With r2SCAN+rVV10, we obtain for Br2 Eu2 P1 in P-3m1 (remark: the magnetic order is undecided) a net magnetization of 2.6 μB/atom.

Calculations on Heusler Ru2MnSi with DFT-PBE yield a net magnetization of 0.0 μB/atom.

With r2SCAN+U, we obtain for Be4 Cr3 O13 in P-43m a ρ_calc of 1.67 g/cm³ and an energy above the convex hull of competing phases of 140 meV/atom.

Calculations on Fe1 Mo1 Nb1 O7 in P63 with DFT-r2SCAN yield a V/N of 20 Å3/atom.

With DFT-r2SCAN, we obtain for Ba3 Cd6 Hg2 Zn4 in I4/mmm a ρ_calc of 7.45 g/cm³, an energy above the convex hull of competing phases of 36 meV/atom, a cohesive energy per atom of 1.60 eV/atom and a density of states at the Fermi level of 0.66 per eV per atom.

Calculations on Rh3 Sr4 in I-43d with DFT-r2SCAN yield a V/N of 27 Å3/atom.

Calculations on Co14 Pb7 Te6 Zr13 in R3 with DFT-r2SCAN yield a maximum local moment m_max of 1.65 μB, a μ0M of 0.00 T and a ferromagnetic stabilization energy relative to the lowest competing magnetic order of -3 meV per magnetic atom.

Calculations on F7 Tl1 W1 in R3 with r2SCAN+rVV10 yield an E_f of -2.7 eV/atom.